HfZr3Ti4N4 [Pm, monoclinic], N-site C (C_N) (next to 5 Ti and 1 Zr), sublattice concentration 1/8 by r²SCAN+SOC → DOS within ~0.4 eV of EF 0.475 states/eV per atom